Computed values

Formula	Case	Theory	Remark	Result
ZrO$_{2}$, polar orthorhombic phase (Pca21)	biaxial strain +3% in the (101) film plane, domain-wall-free polarization switching through the t-phase	r2SCAN	not checked against measurements; the tetragonal structure is distorted	spontaneous polarization (half the charge switched along c) 37.0 μC/cm²
wurtzite AlN with Y on 8.33% of the cation sites	(0001) film at +3% biaxial strain, one quasi-random Al44Y4N48 cell, uniform polarization reversal through the layered hexagonal structure	r2SCAN+rVV10	-	spontaneous polarization (half the charge switched along c) 111.9 μC/cm²; mean travel of the anions relative to the cations 1.033 Å; effective charge of an anion over its travel -3.06 e